Computed values

Ba2Mg2Sb2O (space group P63/mmc) / HSE06 / calculated minimum direct band gap: 2.01 eV / calculated electronic band gap Eg with SOC included: 1.18 eV / calculated spin-orbit-corrected direct band-gap energy: 1.95 eV
SrIn₅Ga₂ (space group Immm, orthorhombic) / r2SCAN / bare intraband plasma frequency ħω_p: 5.53 eV / smallest principal Drude plasma energy ħω_p: 3.87 eV / energy of the lowest plasmon mode: 11.19 eV / plasmonic quality factor −ε1/ε2 at 633 nm: 0.53 / solar absorptance of an opaque sample: 26 % / fraction of daylight transmitted by a 10-nm-thick film: 12 %
TiRh₂Ir (space group P4/mmm, tetragonal) / r2SCAN / ρλ figure of merit along the worst transport axis: 8.04 ×10⁻¹⁶ Ω m²
Cs3Y(PO4)2 (space group P21) / r2SCAN / CBM effective mass: 0.52 m_e
HfZrCSe (space group P-3m1, trigonal) / r2SCAN / ⟨q_Bader⟩(Hf): 1.83 e / ⟨q_Bader⟩(Zr): 1.75 e / ⟨q_Bader⟩(C): -2.26 e / ⟨q_Bader⟩(Se): -1.32 e
Sr₃Rh₄As₄ (space group Pmmm, orthorhombic) / r2SCAN / Rh 4d orbital occupancy per atom: 8.5 / occupied Rh 4d band centre relative to EF: -2.23 eV / As 4s orbital occupancy per atom: 1.7 / occupied As 4s band centre relative to EF: -11.39 eV / As 4p orbital occupancy per atom: 3.8 / occupied As 4p band centre relative to EF: -3.52 eV
Hf₂GeSb (space group P6₃/mmc, hexagonal) / r2SCAN / ε″ (interband, 0.5 eV): 11 / ε″ (interband, 0.75 eV): 10 / ε″ (interband, 1 eV): 13 / ε″ (interband, 1.25 eV): 14 / ε″ (interband, 1.5 eV): 14 / ε″ (interband, 2 eV): 19
Cs₂LiIrBr₆ (space group P-3m1, trigonal) / r2SCAN+rVV10 / principal component of the electric field gradient at the cesium site: 4.58 ×10²¹ V/m² / quadrupole asymmetry parameter for cesium: 0.00 / abs(CQ) for Cs: 0.380 MHz / frequency of the uppermost Cs NQR line: 0.081 MHz / principal component of the electric field gradient at the lithium site: 0.014 ×10²¹ V/m² / quadrupole asymmetry parameter for lithium: 0.00
BaScSe₃ (space group C2/m, monoclinic) / HSE06 / calculated minimum direct band gap: 2.63 eV / calculated electronic band gap Eg with SOC included: 2.26 eV
BaMn(PO₄)₂ (space group C2/m, monoclinic) / r2SCAN+U / shortest P–O distance: 1.51 Å / shortest Mn–O distance: 1.85 Å / shortest Ba–O distance: 2.77 Å
IrPt₆Cu (space group I4/mmm, tetragonal) / r2SCAN (remark: metallic, and in good metals electrons carry most of the heat) / Pugh ratio (K/G): 3.12 / longitudinal speed of sound: 4.37 km s⁻¹ / transverse sound velocity: 2.07 km s⁻¹ / vm: 2.33 km s⁻¹ / θ_Debye: 283 K / amorphous limit of the lattice thermal conductivity: 0.79 W/m-K
(NH₃OH)Cl (space group P2₁/c, monoclinic) / r2SCAN+rVV10 / N 2p orbital occupancy per atom: 3.5 / centre of gravity of the occupied N 2p states with respect to the top of the valence band: -7.76 eV / H 1s orbital occupancy per atom: 0.4 / centre of gravity of the occupied H 1s states with respect to the top of the valence band: -6.94 eV / Cl 3p orbital occupancy per atom: 5.7 / centre of gravity of the occupied Cl 3p states with respect to the top of the valence band: -0.68 eV